First-principles data

formula & case & method & remark & result \\
\hline
P-3m1 HfS$_{2}$ doped with 3.1×10^20 cm^-3 As on S sites (1.04% substitution) & layered bulk, neutral dopants in a periodic supercell, undoped r2SCAN+rVV10 lattice parameters, without SOC & r²SCAN on r²SCAN+rVV10 geometries & not checked against measurements; the valence band edge is ill-defined & computed ⟨E⟩ − E$_{v}$ of the majority-spin impurity band in the bandgap 0.06 eV; computed lower edge of the majority-spin in-gap impurity band relative to the VBM -0.01 eV; computed highest energy of the dopant-induced gap band in the majority spin channel with respect to the VBM 0.17 eV; fractional occupation of the majority-spin impurity band in the band gap 100 %; fraction of the majority-spin in-gap impurity band localized on As 20 %; proportion of the impurity-induced majority-spin gap states on the arsenic atom's nearest neighbours 10 % \\
3C-SiC (F-43m) with Tl on 3.12% of the Si sites (1.5×10²¹ cm⁻³) & periodic array of neutral dopants, at the undoped r2SCAN lattice, no spin-orbit coupling & TASK on r²SCAN geometries & not checked against measurements; its carriers are neither clearly free nor bound; the valence band edge is ill-defined & computed ⟨E⟩ − E$_{v}$ of the majority-spin impurity band in the bandgap 0.09 eV; computed lower edge of the majority-spin in-gap impurity band relative to the VBM -0.04 eV; computed highest energy of the dopant-induced gap band in the majority spin channel with respect to the VBM 0.21 eV; fractional occupation of the majority-spin impurity band in the band gap 98 %; fraction of the majority-spin in-gap impurity band localized on Tl 12 %; proportion of the impurity-induced majority-spin gap states on the thallium atom's nearest neighbours 29 % \\